Computed values

CuGa2AsS2 (I-4m2) was studied in PBEsol, where its lowest optical phonon at the zone centre (negative if imaginary) equals 69.47 cm⁻¹. Within PET-OMat-S (machine-learned potential), La6As2Se3S (C2) (on the lattice of La6P2Se3S) is found to have a lowest optical phonon at the zone centre (negative if imaginary) of 73.20 cm⁻¹. In4Al2As3Sb3 (P3m1) was studied in PET-MAD-S 1.6 (machine-learned potential), where its lowest optical phonon at the zone centre (negative if imaginary) equals 26.10 cm⁻¹. ordered Sn0.25Si0.75 (R-3m) ((0001)-plane biaxial strain: -3%) was studied in PBEsol, where its lowest optical phonon at the zone centre (negative if imaginary) equals 45.64 cm⁻¹. KBeSb (P-6m2) was studied in vdW-DF2, where its lowest optical phonon at the zone centre (negative if imaginary) equals 88.32 cm⁻¹. NbOs3 (Pm-3m) was studied in N12, where its lowest optical phonon at the zone centre (negative if imaginary) equals 101.4 cm⁻¹. ordered Ge0.125Si0.875 (Cm) ((001)-plane biaxial strain: -2.4%) was studied in HSE06, where its lowest optical phonon at the zone centre (negative if imaginary) equals 91.91 cm⁻¹. hexagonal GaN was studied in r2SCAN, where its lowest optical phonon at the zone centre (negative if imaginary) equals 142.6 cm⁻¹. GaAl2NP2 (Imm2) (at 3 GPa) was studied in r2SCAN, where its lowest optical phonon at the zone centre (negative if imaginary) equals 149.1 cm⁻¹, its mean lattice thermal conductivity at 300 K equals 32.56 W/(m K) and its mean lattice thermal conductivity at 300 K with a single isotope of each element equals 33.26 W/(m K). Within MACE-MPA-0 (machine-learned potential), AlYZn4 (P6/mmm) is found to have a lowest optical phonon at the zone centre (negative if imaginary) of 74.82 cm⁻¹. Li2O (Fm-3m) was studied in PBEsol, where its lowest optical phonon at the zone centre (negative if imaginary) equals 450.5 cm⁻¹, its mean lattice thermal conductivity at 300 K equals 20.80 W/(m K) and its mean lattice thermal conductivity at 300 K with a single isotope of each element equals 21.51 W/(m K). B2NP (P3m1) (+2% biaxial strain in the (10-10) plane) was studied in GFN1-xTB (tight binding), where its lowest optical phonon at the zone centre (negative if imaginary) equals 272.1 cm⁻¹. Within HSE06, Cu3AgCl4 (I-42m) (+0.8% biaxial strain in the (001) plane) is found to have a lowest optical phonon at the zone centre (negative if imaginary) of 36.08 cm⁻¹. Within PBEsol, Na2BaSrBi2 (P-4m2) is found to have a lowest optical phonon at the zone centre (negative if imaginary) of 43.98 cm⁻¹. HfPt2S2Se4 (Cm) was studied in PET-OMAD-S+D3(BJ) (machine-learned potential) (remark: doubtful: it relaxed to a cell whose proportions differ from the given one's by over 8%), where its lowest optical phonon at the zone centre (negative if imaginary) equals 35.58 cm⁻¹. CoP2O6 (P-31m) (at the lattice parameters of CoAs2O6) was studied in PBEsol, where its lowest optical phonon at the zone centre (negative if imaginary) equals 109.1 cm⁻¹. Within SevenNet-l3i5 (machine-learned potential), Ca4As2ClBr (P2/m) is found to have a lowest optical phonon at the zone centre (negative if imaginary) of 52.95 cm⁻¹. CuCNTe (R3m) was studied in PET-OMat-S+D3(BJ) (machine-learned potential), where its lowest optical phonon at the zone centre (negative if imaginary) equals 102.6 cm⁻¹, its mean lattice thermal conductivity at 300 K equals 3.482 W/(m K), its lattice thermal conductivity across the c axis at 300 K equals 2.900 W/(m K), its lattice thermal conductivity along the c axis at 300 K equals 4.645 W/(m K) and its mean lattice thermal conductivity at 300 K with a single isotope of each element equals 3.497 W/(m K). Within SevenNet-l3i5 (machine-learned potential), CsK2Ag2H5 (C2/m) (at the lattice parameters of CsK2Na2H5) is found to have a lowest optical phonon at the zone centre (negative if imaginary) of -474.5 cm⁻¹. SrPd2Al (Pmmn) was studied in PET-OMat-S (machine-learned potential), where its lowest optical phonon at the zone centre (negative if imaginary) equals 64.56 cm⁻¹. YScAg2Ge2 (P3m1) was studied in r2SCAN, where its lowest optical phonon at the zone centre (negative if imaginary) equals 83.16 cm⁻¹. Sc3Ti3Ru2Al4 (I4/mmm) (under +2.25% shear between [100] and [001]) was studied in r2SCAN, where its lowest optical phonon at the zone centre (negative if imaginary) equals 126.3 cm⁻¹. Within PBEsol, Sr2Bi2O7 (Imma) is found to have a lowest optical phonon at the zone centre (negative if imaginary) of 40.68 cm⁻¹. Within PET-OMAD-S (machine-learned potential), LiCaRuGa3 (R3m) (+1.5% biaxial strain in the (0001) plane) is found to have a lowest optical phonon at the zone centre (negative if imaginary) of 102.9 cm⁻¹.